Crystal & Space group & System & measured & Functional & Elastic Debye temperature θD [K] \\
\hline
Pd & #225 & - & Debye temperature = 275 K & BLYP & 212.5 \\
SrAgTeF & P4/nmm & - & - & PBEsol & 225.4 \\
wurtzite InN & #186 & (0001) plane strained biaxially by +4.5% & unstrained InN (wurtzite, P63mc): Debye temperature = 660 K (calorimetric, calorimetry) & PBEsol & 369.1 \\
TiAlN2 & P-4m2 & - & - & PBEsol & 697.2 \\